First-principles data

[HSE06] MgMn3Se2Te2 [P3m1], pressure: 8 GPa: calculated band gap = 0.00 eV
[HSEsol] zinc-blende Si0.5Ge0.5: calculated band gap = 1.07 eV; vs experimental value: Si0.5Ge0.5 (alloy, amorphous): optical gap = 1.45 eV (film, hydrogenated a-Si,Ge:H, about 50 at.% Ge, glow discharge, Tauc plot)
[LDA] KY2F7 [Cmmm], on the lattice of KSc2F7: calculated band gap = 6.06 eV
[PBEsol] ordered YSb0.25As0.75 [Pm-3m]: calculated band gap = 0.00 eV
[r2SCAN] CdZn5S4Se2 [P3m1]: calculated band gap = 1.33 eV
[HSE06+D3(BJ)] AsSeI [P21/m]: calculated band gap = 1.60 eV
[HSE12s] Ca3TaN3 [Cmcm]: calculated band gap = 1.19 eV
[optB88-vdW] Li2NaInCl6 [R3]: calculated band gap = 3.32 eV
[r2SCAN0] B3PAsSb [P3m1], biaxial ε∥ = -2.25%, (0001) plane: calculated band gap = 1.60 eV
[HSE06] V2Ir3Al [P4/mmm]: calculated band gap = 0.00 eV
[HSE06] CaYPd4Zn2 [P-6m2]: calculated band gap = 0.00 eV
[vdW-DF-C09] Mg3Rh2PtIn3 [P-62m]: calculated band gap = 0.00 eV